DFT results

Compound	Symmetry	Case	Theory	Remark	Formation energy [eV per atom]
BiNbO4	Cmc2_1, no. 36	-	MS0	doubtful: it includes the strain energy of another functional's geometry	-2.22
TaNbCSe2	-	sheet	PET-OMAD-S (machine-learned potential)	doubtful: it includes the strain energy of another functional's geometry	-0.85
BaCuSb	P63/mmc	-	WC	-	-0.71
HfTiW4N2	P4mm, no. 99	1/1 superlattice	HSE06	-	-0.77
TlSnBi	P3m1, no. 156	-	mBEEF	-	0.10
LaGaTe2	Pmn2_1, no. 31	-	vdW-DF-cx	doubtful: it includes the strain energy of another functional's geometry	-1.13
Ru2NiAl	Fm-3m, no. 225	-	TM	doubtful: it includes the strain energy of another functional's geometry	-0.18
Hf6Ge2N	P-31m, no. 162	-	r2SCAN	-	-0.49